Crystal	System	Method	⁹Be isotropic hyperfine interaction constant a [MHz]	⁹Be anisotropic hyperfine parameter b (A∥ = a + 2b) [MHz]	⁹Be nuclear quadrupolar coupling constant C_Q [MHz]	net spin within the atom's Voronoi cell [electrons]
4H-carborundum	boron–beryllium complex (BC–BeSi), 4H polytype, charge -2, spin 1/2, on the hexagonal site of Si and the quasi-cubic site of C, about Cs symmetry, nucleus: Be with 3 C at 1.85 Å and 1 B at 2.12 Å, part of the defect, 2.12 Å from the atom with the most spin	PBEsol on HSE06 geometries	-4.28	-3.04	1.01	0.154